DFT results

1. a shorted capacitor of wurtzite Al0.67Sc0.33N (0001) between Ti-ended TiN(111) electrodes, 8 cation planes thick, ordered alloy with zigzag chains of the rarer cation, rock-salt TiN strained to fit the film, abrupt single-domain model, with Pt in place of the metal of the electrode's first plane at its top interface, polarized away from the top interface: LDA on r²SCAN+rVV10 geometries (remark: not checked against measurements; the electrode is strained by up to 5.6%; an electrode reconstructed) E_⊥ in the film (normal to the film plane, negative if opposing P) -0.2 MV/cm
2. a shorted capacitor of wurtzite Al0.67Sc0.33N (0001) between Ru(0001) electrodes, 8 cation planes thick, ordered alloy with zigzag chains of the rarer cation, hcp Ru strained to fit the film, abrupt single-domain model, with 1/3 N removed for each outermost cation at its top interface, polarized away from the top interface: LDA on r²SCAN+rVV10 geometries (remark: not checked against measurements) E_⊥ in the film (normal to the film plane, negative if opposing P) 2.3 MV/cm
3. MFM capacitor at V = 0 (film: Pca21 Hf0.5Zr0.5O2 (001), both electrodes: Ni (111)), thickness = 8 cation planes, ordered alloy configuration, misfit strain applied to the fcc Ni electrodes, abrupt interfaces and a single domain assumed, polarization w.r.t. nonpolar cubic fluorite: r²SCAN+rVV10 (remark: not checked against measurements) E_⊥ in the film (normal to the film plane, negative if opposing P) 4.0 MV/cm
4. (001)-oriented o-ZrO2 (Pca2_1) between two shorted LaNiO3(001) electrodes terminated by LaO planes, film of 8 cation planes, cubic perovskite LaNiO3 strained to match the film, sharp interfaces with a single domain, polarization referenced to cubic fluorite: RPBE on r²SCAN+rVV10 geometries (remark: not checked against measurements; the electrode is strained by up to 5.7%; an electrode reconstructed) E_⊥ in the film (normal to the film plane, negative if opposing P) -1.9 MV/cm